## clean In₀.₅Ga₀.₅As(110), Mo atom (bonded to 2 O and 2 Cl, and to As of the surface) of intact adsorbed MoO2Cl2, adsorption density 0.69 nm⁻²
r2SCAN ΔSCF on r2SCAN+rVV10 geometries results
remark: not checked against measurements; the alloy is an ordered stand-in; less sure for a transition metal in a compound
initial-state ΔBE of Mo 3d5/2 (reference: Mo bonded to 2 O and 2 Cl in MoO₂Cl₂ vapor): -0.35 eV